Simulation summary

r²SCAN-L gives the Fe-Pd-Al compound FePdAl₂ in P4/mmm a formation energy of -0.6 eV per atom.

PET-OMat-S (machine-learned potential) predicts that the W-Ru-Co-Al compound WRuCoAl in Pmmm has a formation energy of -0.2 eV per atom.